Simulation summary

Calculations on Rb3Ho3HfS8 (R-3m) with r2SCAN+rVV10 yield an energy of formation of -2.12 eV/atom.
With r2SCAN+U, we obtain for ZnNiPdO4 (Imma) an energy of formation of -1.15 eV/atom.
With DFT (r2SCAN), we obtain for Pd5Pt2Au2 (P-1) an energy of formation of -0.02 eV/atom.
Calculations on Li2GeS3 (lithium metathiogermanate) (Cmc2_1) with DFT (r2SCAN) yield an energy of formation of -1.03 eV/atom.
Calculations on La2C (Cmce) with r2SCAN+rVV10 yield an energy of formation of -0.22 eV/atom.
Calculations on La4RuSn3 (Pmm2) with DFT (r2SCAN) yield an energy of formation of -0.73 eV/atom.
Calculations on Sc4InC2Sb (P-6m2) with DFT (r2SCAN) yield an energy of formation of -0.78 eV/atom.
Calculations on UCI (C2/m) with r2SCAN+rVV10 yield an energy of formation of -0.74 eV/atom.
Calculations on Sr2Ni4SnSb3 (P-4m2) with DFT (r2SCAN) yield an energy of formation of -0.55 eV/atom.
With r2SCAN+U, we obtain for Nd4Ni3O10 (P21/c) an energy of formation of -2.67 eV/atom.
Calculations on CsLaIn2Br6 (R3) with r2SCAN+rVV10 yield an energy of formation of -1.56 eV/atom.
Calculations on CrFe14Si (Cmmm) with DFT (r2SCAN) yield an energy of formation of -0.03 eV/atom.